[DFT (r2SCAN)] amorphous gallium-zinc oxide (5:1 Ga:Zn), Ga atom (bonded to 4 O; 3.94 Å from the defect) at interstitial H (charge -1; as H on metal; nearest metals Zn at 1.7 Å, Ga at 1.7 Å, Zn at 2.5 Å, Ga at 2.9 Å and Ga at 3.1 Å) (remark: not checked against measurements; a learned potential made the glass; usually not the lowest form at this charge; without the cell's charged background, about 0.2 eV higher per unit of positive charge; with the core hole its sign may differ): Ga 1s binding energy shift without final-state effects, relative to the Ga average in the defect-free film = 0.10 eV, initial-state contribution to the Ga 1s binding energy shift, referenced to the same atom with no defect present = 0.03 eV